DFT results

Si(100)-(2×1), with one F on each dimer atom, etch step F(g) → F (on its neighbour Si), with the surface's Si-Si parted (the first reaction of F• near the C-Si back bond of (*Si)2CF2; once the site has reacted with 1 F2; C in place of the reacting Si atom), 1.18 nm² cell; r2SCAN+rVV10 (remark: this method missed its lab check on barriers; a barrierless path may exist; a lower path may exist; another bond may react more easily; its electronic state is in doubt; semilocal DFT tends to lower or remove radicals' barriers; the etchant has already bound at the start; the path was followed in a higher electronic state; the saddle may be that of another motion); activation barrier (from the start of the path) 0.58 eV; transition-state energy (relative to the separated reactants) -2.74 eV
bromine-passivated Ge(100)-2×1 surface with one bromine atom on each dimer atom, etch step (*Ge)2(*GeBr)GeBr + H2O(g) → (*Ge)2(*GeBr)Ge(OH) + HBr(g) (H2O replacing Br), simulation box with 1.28 nm² in-plane area; r2SCAN+rVV10; length of the new Ge-O bond in the product 1.78 Å
reaction HF* → F* + H* on Si-terminated TaSi2(10-12) precovered with 19.6 F per nm², slab area 1.53 × 10⁻¹⁴ cm² per cell; harmonic transition-state theory on rev-vdW-DF2 (remark: this method missed its lab check on clean surfaces' barriers; the surface itself rearranges; the layer rearranges into a lower form than its reference; the layer has a lower arrangement that the search missed; counts from the reactant's rearranged layer; the top may be too high, as its layer is in a higher form than the reactant's; may include a further rebuilding of the surface; a lower path, on which other bonds change too, may exist); log10 of the forward rate constant in s⁻¹ (200 °C) -9.1; log10 of the forward rate constant in s⁻¹ (300 °C) -5.2; log10 of the forward rate constant in s⁻¹ (400 °C) -2.5
GaN in the flat-layer P6_3/mmc-type hexagonal structure (planarity imposed), with Mg on 4.17% and Ta on 2.08% of cation sites, unstressed, disorder represented by a single Ga45Mg2TaN48 quasirandom cell; HSE06 on r2SCAN+rVV10 geometries (remark: not checked against measurements); energy relative to the wurtzite phase 433.5 meV per formula unit